{"formula": "amorphous Si3N4 with 4.3 NH2 and 4.3 NH per nm²", "case": "inhibitor layer of 2,2,6,6-tetramethyl-3,5-heptanedione (enol) (bound by Hthd + NH2* → C11H19O2* + NH3), 1.16 nm² cell", "xc": "HSE06-D3(BJ)//r2SCAN+rVV10", "remark": "r2SCAN+rVV10 missed its lab check on layers' densities and losses; one patch of a glass that a learned potential made; the slab has a lower form; this layer may not form", "saturation coverage (until sites run out or further molecules gain over 0.6 eV less than the first) [molecules per nm²]": 1.7}
{"formula": "zinc-blende gallium(III) arsenide", "sg": "F-43m", "case": "substitutional nickel impurity at the gallium site (Ni_Ga), charge -1, 2 unpaired electrons, no free-carrier scattering, 1e20 defects/cm³", "xc": "r2SCAN + T-matrix and Boltzmann transport", "remark": "this method missed its lab check on dopants that give free carriers; the defect's scattering is probably a little low; leaves out scattering by the defect's spin or reorientation", "lattice thermal conductivity at 300 K (free paths limited by boundaries to 20 nm) [W/(m K)]": 5.83, "lattice thermal conductivity at 300 K (free paths limited by boundaries to 100 nm) [W/(m K)]": 10.9, "lattice thermal conductivity at 300 K (free paths limited by boundaries to 1000 nm) [W/(m K)]": 16.2}
{"formula": "YAl3N4", "sg": "Cm", "case": "interstitial B, an ordered alloy", "xc": "DFT-HSE06", "remark": "the guest may have taken a host atom's site", "distance from the B atom to its nearest neighbour, N (charge +3) [Å]": 1.58}
{"formula": "ZrO2", "sg": "Pca21", "case": "P on O's site, on the 4a site with 3 Zr + 1 O neighbours at a mean 2.23 Å, with the pure elements as reservoirs", "xc": "DFT-HSE06", "remark": "an unsure finite-size correction; not checked against measurements", "formation energy with Fermi level at valence band top (charge +5) [eV]": -6.49}
{"formula": "ZrOF2 → ZrOF + F (gas phase)", "xc": "PBE0-D3(BJ)//ωB97X-D3(BJ)", "remark": "not checked against measurements", "bond dissociation energy at 0 K [eV]": 6.35}
{"formula": "ZrO2:(Lu,Ta) in the polar Pca2₁ phase, on 12.5% and 12.5% of cation sites respectively", "case": "stress-free, one quasi-random Zr24Lu4Ta4O64 cell", "xc": "DFT-r2SCAN", "remark": "not checked against measurements", "lattice constant a [Å]": 5.284, "lattice constant b [Å]": 5.069, "lattice constant c [Å]": 5.099}
{"formula": "the gas-phase dissociation GaCl(AsH3)⁻ → GaCl⁻ + AsH3", "xc": "ωB97M-V//ωB97X-D3(BJ)", "remark": "not checked against measurements", "dissociation energy at 0 K [eV]": 0.16}
{"formula": "Ga2O3 in the amorphous phase", "case": "Ga atom (bonded to 4 O; to 5 O without the defect; 3.86 Å from the defect) at interstitial H (charge -1; as H on metal; nearest metals Ga at 1.6 Å, Ga at 2.5 Å, Ga at 2.6 Å, Ga at 2.8 Å and Ga at 3.7 Å)", "xc": "LAK on r2SCAN geometries", "remark": "such values missed their lab check; a learned potential made the glass; usually not the lowest form at this charge; includes a lasting rearrangement of the glass", "quadrupole coupling C_Q of ⁷¹Ga [MHz]": 9.9}
{"formula": "dissociation of adsorbed SiH3SiH2 into adsorbed SiH3 and SiH2 on the Si-terminated TaSi2(10-12) surface", "xc": "rev-vdW-DF2", "remark": "this method missed its lab check; only an estimate, as no saddle converged", "activation barrier from the adsorbed reactant [eV]": 0.15}
{"formula": "nickel monoaluminide (NiAl)", "sg": "Pm-3m", "case": "carbon in an interstitial position (C_i)", "xc": "DFT-r2SCAN", "remark": "another form has nearly the same energy", "relaxation volume (216-site supercell) [Å³]": 11.1, "distance from the defect atom to the nearest Al atom [Å]": 1.86, "Bader charge of the C defect atom [e]": -1.98}
{"formula": "zinc-blende ZnSe", "case": "substitutional ruthenium impurity at the zinc site (Ru_Zn)", "xc": "r2SCAN with HSE06 band edges", "remark": "such peaks were too low in GaN", "emission peak if radiative (electron capture at charge +1) [eV]": 1.01}
{"formula": "gaseous ZrF2(NMe2)2", "case": "name: bis(dimethylamido)difluorozirconium", "xc": "binary-encounter-Bethe (BEB) theory on Hartree-Fock orbitals with an ωB97M-V threshold", "remark": "not checked against measurements; Hartree-Fock's electronic state may differ from DFT's", "electron-impact ionization rate coefficient (Maxwellian electrons, kT = 2 eV) [m³/s]": 4.7e-16, "electron-impact ionization rate coefficient (Maxwellian electrons, kT = 3 eV) [m³/s]": 3.4e-15, "electron-impact ionization rate coefficient (Maxwellian electrons, kT = 5 eV) [m³/s]": 2.2e-14, "electron-impact ionization rate coefficient (Maxwellian electrons, kT = 10 eV) [m³/s]": 1.2e-13}
{"formula": "the reaction Al(C2H5)3I* → Al(C2H5)3* + I* on Al/Sc-terminated Al3Sc(111)", "xc": "harmonic transition-state theory on RPBE//rev-vdW-DF2", "log10 of the forward rate constant in s⁻¹ (200 °C)": 9.8, "log10 of the forward rate constant in s⁻¹ (300 °C)": 10.1, "log10 of the forward rate constant in s⁻¹ (400 °C)": 10.4, "log10 of the backward rate constant in s⁻¹ (300 °C, per site at unit coverages)": 9.0}
{"formula": "clean C54-TiSi2(001) surface", "case": "reaction Hf(OiPr)4 → Hf(OiPr)3* + OiPr* (with further changes of bonds; Hf(OiPr)4 = tetraisopropoxohafnium), 1.57 nm² cell, gas at 10 Pa", "xc": "transition-state theory on rev-vdW-DF2//r2SCAN+rVV10", "remark": "this method missed its lab check on sticking probabilities; a higher saddle may lie on the way; a lower path may exist; includes a rearrangement of the surface; other bonds change too; the slab has a lower form", "log10 of the rate constant of the reaction from the adsorbed state in s⁻¹ (250 °C)": 5.8}
{"formula": "gas-phase dissociative attachment (e + ScO(OH) → OH⁻ + ScO)", "xc": "CCSD(T)//ωB97X-D3(BJ)", "remark": "not checked against measurements", "thermochemical threshold energy at 0 K [eV]": 2.99}
{"formula": "one added water molecule (whole or as two hydroxyls) in amorphous In-Ga oxide (In:Ga = 2:1)", "case": "at a site beside a void where it rests at charge 0 as two hydroxyls, with O bonded to Ga at 2.00 Å, In at 2.18 Å, In at 2.24 Å, and O bonded to In at 2.27 Å, In at 2.27 Å, In at 2.39 Å, Fermi level at the conduction band minimum, against water vapour", "xc": "HISS", "remark": "a learned potential made the glass; not checked against measurements, and a related check on crystals missed; without dispersion; one site in one model", "formation energy (charge 0) [eV]": -1.18}
{"formula": "melt-quenched amorphous InGaZnO4 (quench rate 270 K/ps)", "case": "O atom (bonded to 1 In, 1 Ga and 2 Zn; 2.83 Å from the defect) at an O vacancy holding two H (charge 0; as two H on metals; the missing O was bonded to 2 In and 2 Zn; nearest metals Zn at 1.8 Å, Zn at 2.0 Å, In at 2.2 Å, Ga at 3.4 Å and Ga at 3.5 Å)", "xc": "DFT-r2SCAN", "remark": "such values missed their lab check; a learned potential made the glass; includes a lasting rearrangement of the glass", "quadrupole coupling C_Q of ¹⁷O [MHz]": 1.14, "field-gradient asymmetry η": 0.26}
{"formula": "gaseous SiClI3", "case": "name: chlorotriiodosilane", "xc": "ωB97M-V//ωB97X-D3(BJ)", "I 5p share of the extra electron's orbital in the relaxed anion [%]": 53, "Si 3s share of the extra electron's orbital in the relaxed anion [%]": 28, "Si 3p share of the extra electron's orbital in the relaxed anion [%]": 12, "root-mean-square radius of the extra electron's orbital in the relaxed anion [Å]": 2.7}
{"formula": "gaseous SiH2FI", "case": "name: fluoroiodosilane", "xc": "ωB97M-V//ωB97X-D3(BJ)", "Si 3p share of the extra electron's orbital in the relaxed anion [%]": 44, "I 5p share of the extra electron's orbital in the relaxed anion [%]": 25, "Si 3s share of the extra electron's orbital in the relaxed anion [%]": 18, "F 2p share of the extra electron's orbital in the relaxed anion [%]": 6, "root-mean-square radius of the extra electron's orbital in the relaxed anion [Å]": 2.1}
{"formula": "CHC + O → C2 + OH reaction with all species adsorbed on Ru(0001)", "xc": "harmonic transition-state theory on r2SCAN+rVV10//rev-vdW-DF2", "remark": "the same calculation in rev-vdW-DF2 missed its lab check on barriers", "log10 of the forward rate constant in s⁻¹ (200 °C, per site at unit coverages)": -9.7, "log10 of the forward rate constant in s⁻¹ (300 °C, per site at unit coverages)": -5.6, "log10 of the forward rate constant in s⁻¹ (400 °C, per site at unit coverages)": -2.7, "log10 of the backward rate constant in s⁻¹ (300 °C, per site at unit coverages)": 4.6}
{"formula": "LiF(100) slab", "case": "reaction Li* + F* + NMe3(g) → Li vacancy + LiF(NMe3)(g) at a top Li atom (originally bonded to 5 F), 1.18 nm² cell", "xc": "HSE06-D3(BJ)//r2SCAN+rVV10", "remark": "not checked against measurements", "overall reaction energy per atom removed [eV]": 3.32}
{"formula": "the gas-phase reaction PtO2 → Pt + O2", "xc": "PBE0-D3(BJ)", "remark": "not checked against measurements; spin-orbit coupling is treated only roughly; a ground state's spin is unsure", "reaction enthalpy at 298 K [kJ/mol]": 257.9, "reaction entropy at 298 K and 1 bar [J/(mol K)]": 133}
{"formula": "aqueous equilibrium [Ru(SO4)(H2O)5]⁺ + SO4²⁻ ⇌ [Ru(SO4)2(H2O)4]⁻ + H2O", "case": "ligand, in any protonation state: sulfate", "xc": "PBE0-D3(BJ)/SMD//B3LYP-D4 with no outer waters", "remark": "the same calculation in ωB97M-V/SMD missed its lab check; the method's mean absolute error on like measurements is 8.8 log units", "log10 of the binding constant at 25 °C": 15.5}
{"formula": "pair of neutral Al and S atoms in vacuum", "case": "lowest electronic state found, relative to the separate atoms", "xc": "scalar-relativistic PBE0", "remark": "not checked against measurements", "interaction energy (0.9 Å apart) [eV]": 81.91, "interaction energy (1 Å apart) [eV]": 55.74, "interaction energy (1.1 Å apart) [eV]": 37.69, "interaction energy (1.2 Å apart) [eV]": 24.44, "interaction energy (1.3 Å apart) [eV]": 14.64, "interaction energy (1.4 Å apart) [eV]": 7.643}
{"formula": "gas-phase dissociative ionization e⁻ + tBuBr → CH3CBrCH3⁺ + CH3 + 2 e⁻", "case": "parent molecule: tert-butyl bromide", "xc": "PBE0-D3(BJ)//ωB97X-D3(BJ)", "thermochemical threshold energy at 0 K [eV]": 10.75}
{"formula": "adsorbate-free Mo(110)", "case": "surface Mo atom (bonded to 10 Mo, and to 2 C of the adsorbate; 0.2 Å above the adsorbate-free surface's top heavy atom) beside intact adsorbed pyrrole, coverage 0.89 per nm²", "xc": "PBEsol ΔSCF on r2SCAN+rVV10 geometries", "remark": "its lab check passed, but had no case like this", "core-level Mo 3d5/2 binding energy (from the Fermi level, calibrated to one measured line) [eV]": 227.95, "core-level Mo 3d5/2 binding-energy shift (relative to the substrate's own line) [eV]": 0.05}
{"formula": "pair of neutral B and I atoms in vacuum", "case": "lowest electronic state found, positive if the I end is positive", "xc": "scalar-relativistic r2SCAN", "remark": "the basis may hold a barely bound electron too tightly", "dipole moment (0.15 Å apart) [D]": -3.17}
{"formula": "As in place of one Rh atom 0.7 Å below the stepped Rh(211) surface", "xc": "BEEF-vdW on rescaled rev-vdW-DF2 geometries", "remark": "the same calculation in rev-vdW-DF2 missed its lab check on pure metals", "substitution energy (As taken from gaseous AsH3 minus 3/2 H2, Rh returned to solid Rh) [eV]": -2.20, "segregation energy (from the like site 4.5 Å deep, negative if this site is favored) [eV]": -1.46}
{"formula": "F-substituted m-HfO2(-111), initially bare, with 6.9 O per nm² removed and 2 F added for each", "case": "reaction O(surface) + F2(g) → 2 F(surface) + 1/2 O2(g), 1.31 nm² cell", "xc": "HSE06//r2SCAN+rVV10", "remark": "not checked against measurements", "mean reaction energy (from zero up to this coverage) [eV]": -4.83}
{"formula": "bare TiN(100) versus amorphous Si3N4 with 4.3 NH2 and 4.3 NH per nm²", "case": "initial uptake of bis(cyclopentadienyl)ruthenium after the inhibitor butanal (100 Pa; a layer with a one-molecule gap in each cell wherever it stays), precursor at 10 Pa", "xc": "transition-state theory on optB88-vdW//r2SCAN+rVV10 (no better than guessing on published processes)", "remark": "r2SCAN+rVV10 missed its lab check on sticking probabilities; first steps on ideal surfaces, not a film's selectivity; one patch of a glass that a learned potential made; the limits are for a further step that takes 1 s or no time; the slab has a lower form; this approach missed its lab check on selectivity; uptake on TiN(100) is rough", "lower limit of log10 of the uptake rate on TiN(100) over that on Si3N4 (150 °C)": -14.2, "lower limit of log10 of the uptake rate on TiN(100) over that on Si3N4 (250 °C)": -11.4, "lower limit of log10 of the uptake rate on TiN(100) over that on Si3N4 (350 °C)": -10.8, "upper limit of log10 of the uptake rate on TiN(100) over that on Si3N4 (150 °C)": -12.0, "upper limit of log10 of the uptake rate on TiN(100) over that on Si3N4 (250 °C)": -9.6, "upper limit of log10 of the uptake rate on TiN(100) over that on Si3N4 (350 °C)": -7.9}
{"formula": "interstitial O at the Σ27 35.4° asymmetric GB (1 -4 1)/(-11 -4 5) in fcc Cu", "case": "site ranked 1 of 91 from the most stable by a learned potential, 1.23 solute atoms per nm²", "xc": "r2SCAN + Landauer transport", "remark": "this method missed its lab check on pure metals' clean boundaries", "specific resistance added to the clean boundary's [fΩ m²]": 0.146, "specific resistance [fΩ m²]": 0.313, "mean electron reflection probability [%]": 26.1, "Landauer conductance per area [×10¹⁵ S/m²]": 0.8353}
{"formula": "cleavage of the AsO–OH bond in gas-phase AsO(OH)", "xc": "CCSD(T)//ωB97X-D3(BJ)", "remark": "not checked against measurements", "bond dissociation energy at 0 K [eV]": 3.94}